First-principles data

Crystal & Space group & System & Theory & Remark & Result \\
\hline
CH$_2$C(O)CHC(C)O/Mo(111) & - & - & rev-vdW-DF2 & - & q$_{ads}$ (Bader) -2.63 e; work function change upon adsorption at one adsorbate per 1.2 nm² 0.04 eV; maximum harmonic vibrational wavenumber of the adsorbate 2981 1/cm \\
a-InGaZnO (In:Ga:Zn = 10:1:1) & - & O atom (neighbours Zn at 1.98 Å (which has 5 O), In at 2.13 Å (6 O), In at 2.15 Å (6 O), In at 2.22 Å (7 O)), defect-free, quenched sample 3, 1 eV broadening, energy scale calibrated to ZnO's measured peak & LAK with a full core hole on r2SCAN geometries & not checked against measurements; a learned potential made the glass & maximum cross-section σ$_{max}$ of the 1st of 2 O K-edge absorption peaks 0.96 Mb; O K-edge absorption cross section at the 2nd of 2 peaks 0.71 Mb \\
gallium(III) arsenide & #216 & Sb on Ga's site at the coherent twin boundary on (111), a rotation twin, charge 0 & r2SCAN (VASP) & not checked against measurements & segregation energy at the site closest to the fault plane (negative = bound) -0.082 eV; segregation energy at the lowest-energy site near the fault (negative = bound) -0.190 eV; change in the fault energy per 1% of sites (of the Ga sites, estimated for a dilute random solution) -2.4 mJ/m² \\
amorphous phase of InGaZnO$_4$ (270 K/ps quench) & - & Zn atom (neighbours O at 1.92, 2.07, 2.07, 2.09 and 2.12 Å; nearest metal Zn at 3.02 Å; 4.39 Å from the defect) at interstitial H (charge 0; as H on metal; nearest metals Zn at 1.8 Å, Ga at 2.0 Å, Zn at 2.7 Å, In at 3.1 Å and Ga at 3.1 Å) & r²SCAN & a learned potential made the glass; the structure isn't a minimum in HSE06; this form is never the stable one in HSE06 & integrated s spin density within the atom's PAW sphere -0.001 electrons; n$_p$↑ − n$_p$↓ within the atomic PAW sphere 0.001 electrons; d-orbital spin population in the atom's PAW sphere 0.006 electrons \\